DFT results

With DFT-r2SCAN, we obtain for indium on the cadmium site in CdO (P4_2/mnm) (1/16 substitution) a lattice constant a of 6.096 Å, a lattice constant c of 3.657 Å, a mean distance from the doped site to its 4 nearest neighbours of 2.081 Å and a change in volume per atom of 0.099 %. With DFT-PBEsol, we obtain for nickel on the iridium site in LiBeIrCu (F-43m) (Ni doping level: 25%) a lattice constant a of 5.492 Å, a mean distance from the doped site to its 8 nearest neighbours of 2.366 Å and a change in volume per atom of -1.456 %. Calculations on Hf4CN3 (Pm-3m) with DFT-PBE yield a density of 13.43 g/cm³, a mean distance to the nearest neighbour of 2.281 Å, a lattice constant a of 4.562 Å, a mean distance from N to its 6 nearest neighbours of 2.281 Å and a mean distance from C to its 6 nearest neighbours of 2.281 Å. Calculations on the (010) surface of Ga3Al2As2Sb3 (Cm) (6.3 Å film) with DFT-PBEsol yield a mean distance to the nearest neighbour of 2.515 Å, a distance between the film's outermost nuclei of 4.854 Å and a shortest distance between two atoms of 2.433 Å.